{"compound": "amorphous SiO₂ surface with an OH density of 4.1 nm⁻²", "system": "tricarbonyl(trimethylenemethane)ruthenium adsorbed on a full inhibitor layer of benzotriazole (bound by benzotriazole + OH* → C6H4N3* + H2O; 2.1 per nm²), surface cell area 1.45 nm²", "method": "transition-state theory on ωB97M-V//r2SCAN+rVV10", "remark": "not checked against measurements; one patch of a glass that a learned potential made; the slab has a lower form; with estimated vibrations", "Arrhenius activation energy of molecular desorption (250 °C) [eV]": 0.76, "log10 of the rate constant of molecular desorption in s⁻¹ (150 °C)": 8.5, "log10 of the rate constant of molecular desorption in s⁻¹ (250 °C)": 10.2, "log10 of the rate constant of molecular desorption in s⁻¹ (350 °C)": 11.4}
{"compound": "InGaZnO₄", "space_group": "P2/m, monoclinic", "system": "osmium substitutional on gallium (Os_Ga), Ga and Zn ordered in rows, charge +3, spin 1, about Cs symmetry, nucleus: O with 1 Ga at 1.93 Å, 1 Os at 2.06 Å and 2 Zn at 2.10 Å, 2.06 Å from the atom with the most spin", "method": "PBEsol on HSE06 geometries", "remark": "the sign means little, as η is near 1", "quadrupole coupling eQVzz/h of ¹⁷O [MHz]": 2.24}
{"compound": "MoOBr₂(ads) → MoBr₂(ads) + O(ads) on the Mo(321) surface", "method": "optB88-vdW//rev-vdW-DF2", "remark": "the same calculation in rev-vdW-DF2 missed its lab check; a pose with a barely broken bond is lower; further bonds break past the saddle", "activation barrier from the adsorbed reactant [eV]": 0.29}
{"compound": "amorphous HfO2 with 6.7 OH per nm²", "system": "reaction O-H* + MoO2Cl2 → O-MoOCl2(OH)*, 1.19 nm² cell", "method": "r2SCAN+rVV10", "remark": "one patch of a glass that a learned potential made", "Bader charge of the reacting Mo atom at the transition state [e]": 2.61}